HSE06 run on MoTa₂O₆ (C2/m), (100) slab, terminated by Mo over O, from the bulk band edges finished: electron affinity = 3.48 eV
HSE06 run on GaAlP2 (P-4m2), (100) surface, ending in AlP over GaP, from the bulk band edges finished: electron affinity = 3.62 eV
HSE06 run on melilite-type ZnBa₂Ge₂O₇, (110) slab, terminated by GeO over 2 O, from the bulk band edges finished: electron affinity = 2.64 eV
HSE06 run on CaAs₂O₆ (P3̄1m), (101̄0) slab, terminated by 2 O over As, from the bulk band edges finished: electron affinity = 4.37 eV
HSE06 run on Ba₃B₂N₄ (P2₁2₁2₁), (011) slab, terminated by Ba over N, from the bulk band edges finished: electron affinity = -0.77 eV
HSE06 run on Co₂CaF₆ (P3̄1m), (101̄0) slab, terminated by a half-occupied layer of CaF₂ over CoF₂, from the bulk band edges finished: electron affinity = 1.67 eV
r²SCAN run on Rb2BiMoO4(PO4) (Ibca), (001) surface, ending in 2 O over Mo, from the bulk band edges finished: electron affinity = 2.50 eV
HSE06 run on CrMgO₄ (Cmcm), (112) slab, terminated by O over O, O and CrO, from the bulk band edges finished: electron affinity = 5.35 eV
r2SCAN+rVV10 run on C₉H₁₀CeNO₁₂ (P1̄), (010) slab, terminated by a half-occupied layer of H over H, from the bulk band edges finished: electron affinity = 3.76 eV
r²SCAN run on ZnC₂O₄ (P2₁/c), (010) slab, terminated by 2 O over C, from the bulk band edges finished: electron affinity = 4.32 eV
r²SCAN run on ivsite (Na₃HS₂O₈), (001) slab, terminated by O over Na (out of NaO), O (out of NaO) and SO, from the bulk band edges finished: electron affinity = 0.55 eV
HSE06 run on In₂BaTe₂S₂ (Cccm), (001) slab, terminated by a half-occupied layer of Ba over Te, from the bulk band edges finished: electron affinity = 2.30 eV
r2SCAN+U run on NiZnSrF₆ (P3̄1c), (101̄1) slab, terminated by F over F and Zn, from the bulk band edges finished: electron affinity = 2.24 eV
HSE06 run on VTiLa₂N₅ (Cmc2₁), (010) slab, terminated by a half-occupied layer of N over N, from the bulk band edges finished: electron affinity = 4.11 eV
r²SCAN run on SnHfBa₂O₆ (Fm3̄m), (100) slab, terminated by HfSnO₄ over Ba₂O₂, from the bulk band edges finished: electron affinity = 1.20 eV
r²SCAN run on Pr₂SiO₄CN₂ (P1̄), (100) slab, terminated by N over Pr, from the bulk band edges (remark: 4f levels left out) finished: electron affinity = 1.03 eV
HSE06 run on Al2GeO4F2 (Pnma), (100) surface, ending in 2 O over O, from the bulk band edges finished: electron affinity = 4.08 eV
r2SCAN+U run on FeVO₄·H₂O (P1̄), (010) slab, terminated by H (out of OH) over O, H, O (out of OH) and Fe, from the bulk band edges finished: electron affinity = 4.34 eV
HSE06 run on MoCaF₆ (R3̄), (0001) slab, terminated by 3 F over Mo, from the bulk band edges finished: electron affinity = 5.68 eV
r²SCAN run on BeMgO₂ (Pna2₁), (100) slab, terminated by MgO over Be, from the bulk band edges finished: electron affinity = 0.52 eV
HSE06 run on Be₂ZnS₃ (Fdd2), (132) slab, terminated by Be2ZnS3 over Be2ZnS3, from the bulk band edges finished: electron affinity = 2.86 eV
r2SCAN+rVV10 run on C₁₀H₁₂CdN₄O₄ (P1̄), (101) slab, terminated by H over H (out of CH), CN, C, C₂ON₂H₃ (out of C₂O₂N₂H₄) and C, from the bulk band edges finished: electron affinity = 2.59 eV
r2SCAN+rVV10 run on Mg₂SrAs₂ (P3̄m1), (101̄1) slab, terminated by Mg over As, from the bulk band edges finished: electron affinity = 2.23 eV
r²SCAN run on AlLu₃O₆ (R3̄), (112̄0) slab, terminated by a half-occupied layer of O over O and 2 Lu, from the bulk band edges finished: electron affinity = 0.72 eV
r²SCAN run on Nb₂Te₃O₁₁ (P2₁2₁2), (011) slab, terminated by O (out of TeO₂) over O, O, Te, O, TeO (out of TeO₂) and O, from the bulk band edges finished: electron affinity = 4.35 eV
HSE06 run on Ag₂SrS₂ (P3̄m1), (101̄2) slab, terminated by S over Ag, from the bulk band edges finished: electron affinity = 3.52 eV
HSE06 run on Cd₂HgTe₂Se (Cmc2₁), (010) slab, terminated by HgTe₂Se over 2 Cd, from the bulk band edges finished: electron affinity = 4.74 eV
HSE06 run on CaGeO₃ perovskite (Pnma), (120) slab, terminated by O over O and Ca₂Ge₂O₂, from the bulk band edges finished: electron affinity = 4.14 eV
r2SCAN+rVV10 run on Nd(NH₂SO₃)₃·2H₂O (P1̄), (011̄) slab, terminated by O (out of HO) over H, H (out of HO) and HSO, from the bulk band edges (remark: 4f levels left out) finished: electron affinity = 1.92 eV
r²SCAN run on Hf7ZrO16 (P1), (001) surface, ending in 2 O over 2 O, 2 Hf, 2 Hf, 2 O, 2 O, 2 O, 2 O and 2 Hf, from the bulk band edges finished: electron affinity = 3.15 eV
HSE06 run on Mg2CdTe3 (Cc), (101) surface, ending in Mg2CdTe3 over Mg2CdTe3, from the bulk band edges finished: electron affinity = 3.46 eV
r2SCAN+rVV10 run on ZrS3 (P21/m), (101) surface, ending in S over ZrS, S and S, from the bulk band edges finished: electron affinity = 4.56 eV